According to transition-state theory on rev-vdW-DF2//r2SCAN+rVV10 (no better than guessing on published processes), the initial uptake of RuO4 after the inhibitor 1,2,4-triazole (100 Pa; a layer with a one-molecule gap in each cell wherever it stays) on uncovered TiN(100) compared with amorphous SiO$_2$ having an OH density of 4.1 nm⁻² (precursor at 10 Pa) (remark: this method missed its lab check on sticking probabilities; first steps on ideal surfaces, not a film's selectivity; one patch of a glass that a learned potential made; the limits are for a further step that takes 1 s or no time; the slab has a lower form; this approach missed its lab check on selectivity; uptake on TiN(100) may be too high) has a lower limit of log10 of the uptake rate on TiN(100) over that on SiO2 (150 °C) of 12.2, a lower limit of log10 of the uptake rate on TiN(100) over that on SiO2 (250 °C) of 10.7, a lower limit of log10 of the uptake rate on TiN(100) over that on SiO2 (350 °C) of 9.6, a upper limit of log10 of the uptake rate on TiN(100) over that on SiO2 (150 °C) of 24.7, a upper limit of log10 of the uptake rate on TiN(100) over that on SiO2 (250 °C) of 23.1 and a upper limit of log10 of the uptake rate on TiN(100) over that on SiO2 (350 °C) of 21.9.